r2SCAN shifted to the HSE06 gap run on Ba2BiO4 (C2, monoclinic) finished: refractive index at 589 nm (along c) = 0.81, refractive index at 589 nm (along b) = 0.80, refractive index at 589 nm (perpendicular to the bc plane) = 2.25
r2SCAN+rVV10 shifted to the HSE06 gap run on Cs2NbCl2F4 (C2/m) finished: refractive index at 589 nm (at 19° from c) = 1.61, refractive index at 589 nm (along b) = 1.66, refractive index at 589 nm (at 16° from a) = 1.78
r2SCAN shifted to the HSE06 gap run on Fr2BeH4 (Pnma) finished: refractive index at 589 nm (along a) = 1.79, refractive index at 589 nm (along b) = 1.79, refractive index at 589 nm (along c) = 1.80
r2SCAN+rVV10 shifted to the HSE06 gap run on Tl4GeS4 (Cc, monoclinic) finished: refractive index at 589 nm (at 9° from c) = 3.03, refractive index at 589 nm (nearly perpendicular to the bc plane) = 3.11, refractive index at 589 nm (along b) = 3.21
r2SCAN+rVV10 shifted to the HSE06 gap run on Se2O2F2 (C2) finished: refractive index at 589 nm (along b) = 2.03, refractive index at 589 nm (along c) = 2.14, refractive index at 589 nm (perpendicular to the bc plane) = 3.04
r2SCAN shifted to the HSE06 gap run on RuTeSe (Fdd2) finished: refractive index at 589 nm (along a) = 5.08, refractive index at 589 nm (along b) = 5.31, refractive index at 589 nm (along c) = 4.50
r2SCAN+rVV10 shifted to the HSE06 gap run on NaBaInS3 (Cmcm, orthorhombic) finished: refractive index at 589 nm (along a) = 2.35, refractive index at 589 nm (along b) = 2.36, refractive index at 589 nm (along c) = 2.32
r2SCAN+rVV10 shifted to the HSE06 gap run on Sr3BiAs (Pmmn, orthorhombic) finished: refractive index at 589 nm (along a) = 3.43, refractive index at 589 nm (along b) = 3.98, refractive index at 589 nm (along c) = 4.10
r2SCAN+rVV10 shifted to the HSE06 gap run on C14H11Cl3N4O2 (P-1, triclinic) finished: refractive index at 589 nm (at 35° from b) = 1.72, refractive index at 589 nm (at 9° from c) = 1.81, refractive index at 589 nm (at 29° from a) = 2.00
r2SCAN+rVV10 shifted to the HSE06 gap run on NpO2Br (P2_1/m, monoclinic) finished: refractive index at 589 nm (at 24° from a) = 2.37, refractive index at 589 nm (at 35° from c) = 2.44, refractive index at 589 nm (along b) = 2.62
r2SCAN shifted to the HSE06 gap run on K3La2YO6 (C2/m, monoclinic) finished: refractive index at 589 nm (perpendicular to the ab plane) = 1.79, refractive index at 589 nm (along a) = 1.88, refractive index at 589 nm (along b) = 1.89
r2SCAN shifted to the HSE06 gap run on CsInP2O7 (P2_1/c, monoclinic) finished: refractive index at 589 nm (at 33° from c) = 1.61, refractive index at 589 nm (along b) = 1.62, refractive index at 589 nm (at 48° from a) = 1.63
r2SCAN shifted to the HSE06 gap run on YRhO3 (C2/c, monoclinic) finished: refractive index at 589 nm (at 12° from c) = 2.81, refractive index at 589 nm (along b) = 2.86, refractive index at 589 nm (at 32° from a) = 2.90
r2SCAN+rVV10 shifted to the HSE06 gap run on K3Sc2AlSe6 (C2/m) finished: refractive index at 589 nm (perpendicular to the ab plane) = 2.41, refractive index at 589 nm (along b) = 2.71, refractive index at 589 nm (along a) = 2.71
r2SCAN+rVV10 shifted to the HSE06 gap run on C13H9N4S3 (P-1, triclinic) finished: refractive index at 589 nm (at 12° from c) = 1.10, refractive index at 589 nm (at 4° from a) = 1.54, refractive index at 589 nm (at 22° from b) = 2.38
r2SCAN+rVV10 shifted to the HSE06 gap run on Pb3CdSe4 (R-3m, rhombohedral) finished: refractive index at 589 nm (across c) = 5.38, refractive index at 589 nm (along c) = 5.25
r2SCAN+rVV10 shifted to the HSE06 gap run on CsHgBr (Fmmm, orthorhombic) finished: refractive index at 589 nm (along a) = 2.40, refractive index at 589 nm (along b) = 2.23, refractive index at 589 nm (along c) = 2.02
r2SCAN shifted to the HSE06 gap run on RuOsP4 (P2/m) finished: refractive index at 589 nm (along b) = 4.10, refractive index at 589 nm (at 41° from c) = 4.63, refractive index at 589 nm (at 41° from a) = 4.78
r2SCAN+U shifted to the HSE06 gap run on Li5CrO4 (P2/m) finished: refractive index at 589 nm (at 42° from c) = 1.80, refractive index at 589 nm (along b) = 1.85, refractive index at 589 nm (at 43° from a) = 1.86
r2SCAN+rVV10 shifted to the HSE06 gap run on KCdGeAs2 (P-1, triclinic) finished: refractive index at 589 nm (nearly perpendicular to the bc plane) = 3.51, refractive index at 589 nm (at 37° from c) = 3.81, refractive index at 589 nm (at 20° from b) = 4.34
r2SCAN+rVV10 shifted to the HSE06 gap run on C8H16N2NiS2 (C2/c, monoclinic) finished: refractive index at 589 nm (at 3° from c) = 1.74, refractive index at 589 nm (along b) = 1.86, refractive index at 589 nm (nearly perpendicular to the bc plane) = 1.88
r2SCAN+rVV10 shifted to the HSE06 gap run on NaTl2YCl6 (R-3, rhombohedral) finished: refractive index at 589 nm (across c) = 1.91, refractive index at 589 nm (along c) = 1.88
r2SCAN+rVV10 shifted to the HSE06 gap run on C11H13ClN2O2 (P2_1, monoclinic) finished: refractive index at 589 nm (at 5° from c) = 1.67, refractive index at 589 nm (along b) = 1.78, refractive index at 589 nm (nearly perpendicular to the bc plane) = 1.93
r2SCAN+U shifted to the HSE06 gap run on LaMoF6 (C2/m, monoclinic) finished: refractive index at 589 nm (at 27° from a) = 1.60, refractive index at 589 nm (along b) = 1.62, refractive index at 589 nm (at 46° from c) = 1.68